Calculated properties

We ran DFT (r2SCAN) on an In atom (bonded to 6 O at 2.14 to 2.36 Å) in a-In-Ga-O (cation ratio In:Ga = 1:2) (defect-free, melt-quenched sample 4) (remark: such values missed their lab check, which had only other elements; a learned potential made the glass; the sign means little, as η is near 1) and found that its quadrupole coupling C_Q of ¹¹⁵In is 97 MHz and its field-gradient asymmetry η is 0.96.
When an In atom (bonded to 6 O; 3.41 Å from the defect) at an O vacancy holding two H (charge 0; as two H on metals; the missing O was bonded to 2 In and 1 Ga; nearest metals Ga at 1.9 Å, In at 2.0 Å, In at 2.1 Å, In at 3.4 Å and In at 3.8 Å) in a-In-Ga-O (cation ratio In:Ga = 2:1) is calculated with HSE06 on r²SCAN geometries (remark: such values missed their lab check, which had only other elements; a learned potential made the glass; the structure isn't a minimum in HSE06; includes a lasting rearrangement of the glass), the quadrupole coupling C_Q of ¹¹⁵In is 338 MHz.
We ran DFT (r2SCAN) on an In atom (bonded to 5 O; 3.45 Å from the defect) at an O vacancy (charge +2; the missing O was bonded to 1 In and 3 Zn; nearest metals Zn at 2.2 Å, In at 2.3 Å, Zn at 2.3 Å, Zn at 2.5 Å and Zn at 3.3 Å) in amorphous In-Zn oxide (In:Zn = 1:5) (remark: such values missed their lab check, which had only other elements; a learned potential made the glass) and found that its quadrupole coupling C_Q of ¹¹⁵In is 184 MHz and its field-gradient asymmetry η is 0.38.
We ran LAK on r²SCAN geometries on an In atom (bonded to 5 O; to 6 O without the defect; 2.47 Å from the defect) at an O vacancy (charge +2; the missing O was bonded to 1 In and 3 Zn; nearest metals Zn at 1.8 Å, In at 2.5 Å, Zn at 2.5 Å, Zn at 2.6 Å and In at 3.3 Å) in a-In-Zn-O (cation ratio In:Zn = 1:2) (remark: such values missed their lab check, which had only other elements; a learned potential made the glass; includes a lasting rearrangement of the glass) and found that its quadrupole coupling C_Q of ¹¹⁵In is 79 MHz.
We ran LAK on r²SCAN geometries on an In atom (bonded to 6 O; 3.55 Å from the defect) at interstitial H (charge -1; as H on metal; nearest metals Zn at 1.6 Å, In at 2.0 Å, In at 2.7 Å, Ga at 3.1 Å and In at 3.4 Å) in amorphous In-Ga-Zn oxide (In:Ga:Zn = 3:1:1) (remark: such values missed their lab check, which had only other elements; a learned potential made the glass; usually not the lowest form at this charge) and found that its quadrupole coupling C_Q of ¹¹⁵In is -197 MHz.
We ran DFT (r2SCAN) on an In atom (bonded to 6 O at 2.13 to 2.32 Å) in amorphous In-Zn oxide (In:Zn = 1:1) (defect-free, quenched sample 6) (remark: such values missed their lab check, which had only other elements; a learned potential made the glass) and found that its quadrupole coupling C_Q of ¹¹⁵In is 213 MHz and its field-gradient asymmetry η is 0.42.
We ran HSE06 on r²SCAN geometries on an In atom (bonded to 5 O; 3.56 Å from the defect) at an O vacancy (charge +2; the missing O was bonded to 3 In; nearest metals In at 2.0 Å, In at 2.3 Å, Zn at 3.3 Å, In at 3.3 Å and In at 3.6 Å) in a-In-Zn-O (cation ratio In:Zn = 2:1) (remark: such values missed their lab check, which had only other elements; a learned potential made the glass; the structure isn't a minimum in HSE06; includes a lasting rearrangement of the glass) and found that its quadrupole coupling C_Q of ¹¹⁵In is 131 MHz.
When an In atom (bonded to 5 O; 3.73 Å from the defect) at an O vacancy holding one H (charge -1; as H on metal; the missing O was bonded to 2 In and 2 Zn; nearest metals In at 1.7 Å, In at 2.0 Å, Zn at 2.3 Å, Zn at 2.9 Å and Ga at 3.6 Å) in a-InGaZnO (In:Ga:Zn = 5:1:3) is calculated with DFT (r2SCAN) (remark: such values missed their lab check, which had only other elements; a learned potential made the glass; it may ionize in a larger cell; metals trap two of the electrons, and in HSE06 such forms are almost never as stable as charge +1), the quadrupole coupling C_Q of ¹¹⁵In is 152 MHz and the field-gradient asymmetry η is 0.36.
When an In atom (bonded to 5 O at 2.05 to 2.23 Å) in a-InGaZnO (In:Ga:Zn = 4:1:1) (defect-free, melt-quenched sample 7) is calculated with HSE06 on r²SCAN geometries (remark: such values missed their lab check, which had only other elements; a learned potential made the glass), the quadrupole coupling C_Q of ¹¹⁵In is 312 MHz.
When an In atom (bonded to 5 O; to 4 O without the defect; 3.82 Å from the defect) at interstitial H (charge -1; as H on metal; nearest metals Ga at 1.7 Å, Ga at 1.9 Å, Ga at 2.8 Å, Ga at 2.9 Å and In at 3.3 Å) in amorphous In-Ga-Zn oxide (In:Ga:Zn = 3:2:1) is calculated with HSE06 on r²SCAN geometries (remark: such values missed their lab check, which had only other elements; a learned potential made the glass; usually not the lowest form at this charge), the quadrupole coupling C_Q of ¹¹⁵In is -284 MHz.
We ran HSE06 on r²SCAN geometries on an In atom (bonded to 5 O at 2.04 to 2.25 Å) in amorphous In-Ga-Zn oxide (In:Ga:Zn = 5:1:6) (defect-free, quenched sample 5) (remark: such values missed their lab check, which had only other elements; a learned potential made the glass) and found that its quadrupole coupling C_Q of ¹¹⁵In is -135 MHz.
We ran LAK on r²SCAN geometries on an In atom (bonded to 5 O; 2.69 Å from the defect) at two interstitial H from a split H2 (charge 0; as one H on metal and a hydroxyl; the metals nearest to either H are In at 1.8 Å, Ga at 2.3 Å, In at 2.7 Å, In at 2.7 Å and In at 2.8 Å) in a-In-Ga-O (cation ratio In:Ga = 1:1) (remark: such values missed their lab check, which had only other elements; a learned potential made the glass) and found that its quadrupole coupling C_Q of ¹¹⁵In is 265 MHz.
When an In atom (bonded to 6 O; 2.62 Å from the defect) at interstitial H (charge +1; as a hydroxyl; nearest metals Ga at 2.3 Å, Ga at 2.6 Å, In at 2.6 Å, In at 3.0 Å and Ga at 3.0 Å) in amorphous In-Ga-Zn oxide (In:Ga:Zn = 2:3:1) is calculated with HSE06 on r²SCAN geometries (remark: such values missed their lab check, which had only other elements; a learned potential made the glass), the quadrupole coupling C_Q of ¹¹⁵In is -351 MHz.
When an In atom (bonded to 4 O; to 5 O without the defect; 3.68 Å from the defect) at interstitial H (charge +1; as a hydroxyl; nearest metals Ga at 2.4 Å, Zn at 2.6 Å, In at 2.7 Å, Ga at 3.2 Å and Zn at 3.3 Å) in InGaZnO$_4$ (amorphous, low density, 4.75 g/cm³) is calculated with DFT (r2SCAN) (remark: such values missed their lab check, which had only other elements; a learned potential made the glass; includes a lasting rearrangement of the glass), the quadrupole coupling C_Q of ¹¹⁵In is 574 MHz and the field-gradient asymmetry η is 0.21.
When an In atom (bonded to 6 O at 2.08 to 2.31 Å) in a-In-Ga-O (cation ratio In:Ga = 3:1) (defect-free, melt-quenched sample 5) is calculated with DFT (r2SCAN) (remark: such values missed their lab check, which had only other elements; a learned potential made the glass), the quadrupole coupling C_Q of ¹¹⁵In is -114 MHz and the field-gradient asymmetry η is 0.76.
When an In atom (bonded to 5 O; 3.60 Å from the defect) at an O vacancy (charge +2; the missing O was bonded to 2 In and 1 Zn; nearest metals Zn at 2.3 Å, In at 2.3 Å, In at 2.5 Å, Zn at 3.0 Å and Zn at 3.1 Å) in a-In-Zn-O (cation ratio In:Zn = 5:1) is calculated with DFT (r2SCAN) (remark: such values missed their lab check, which had only other elements; a learned potential made the glass; the sign means little, as η is near 1), the quadrupole coupling C_Q of ¹¹⁵In is 207 MHz and the field-gradient asymmetry η is 0.98.